First-principles data

At the LAK on r2SCAN geometries level, an In atom (bonded to 6 O; 2.31 Å from the defect) at an O vacancy (charge +2; the missing O was bonded to 1 In, 1 Ga and 2 Zn; nearest metals Zn at 2.1 Å, Zn at 2.2 Å, Ga at 2.2 Å, In at 2.3 Å and Ga at 2.9 Å) in amorphous InGaZnO4 quenched at 3 K/ps (remark: such values missed their lab check, which had only other elements; a learned potential made the glass) shows a quadrupole coupling C_Q of ¹¹⁵In of -158 MHz.